Task: estimate the HSE06-D3(BJ)//r2SCAN+rVV10 result for the etch step (*Si)2(*SiH)SiH + HCl(g) → (*Si)2SiHCl + *SiH2 (HCl breaking the Si-Si dimer bond; doped with As; As in place of a subsurface Si, two bonds from the site) on Si(100)-(2×1):H with one H per dimer atom (1.18 nm² surface cell) (remark: its k-points omit Γ, so the gap may be too wide).
Answer: theoretical gap of the thin slab with its surface states (at the transition state) 1.15 eV

Task: estimate the HSE06 on r2SCAN geometries result for an H atom (neighbours Ga at 1.52 Å (which has 4 O); nearest O at 2.39 and 2.53 Å) at an O vacancy holding one H (charge -1; as H on metal; the missing O was bonded to 3 Ga; nearest metals Ga at 1.1 Å, Ga at 1.6 Å, Ga at 2.5 Å, Ga at 3.1 Å and Ga at 3.4 Å) in non-crystalline Ga$_{2}$O$_{3}$ (remark: such values missed their lab check, which had only other elements; a learned potential made the glass; metals trap two of the electrons, and in HSE06 such forms are almost never as stable as charge +1).
Answer: quadrupole coupling C_Q of ²H 0.084 MHz and field-gradient asymmetry η 0.04

Task: estimate the rev-vdW-DF2//r2SCAN+rVV10 result for the reaction Hf* + 4 F* + 2 HCl(g) → Hf vacancy + HfF2Cl2(g) + 2 HF(g) at a top Hf atom (originally bonded to 6 F) on HfF$_{4}$ in the amorphous phase (1.39 nm² surface cell) (remark: r2SCAN+rVV10 missed its lab check on which materials etch; one site of one small amorphous model).
Answer: overall reaction energy per atom removed 2.65 eV

Q: What does GGA-PBEsol give for the W-terminated WC-type WC(0001) / fcc Rh(111) junction (stack order bottom → top, 13:16 coincidence-lattice match, strained by at most 1.2%, twist angle 14° between consecutive crystals' close-packed rows) (remark: the same calculation in r2SCAN missed its lab check; an idealized interface; a lower structure may exist)?
A: The work of adhesion (between the lower WC and the upper Rh) is 5.45 J/m².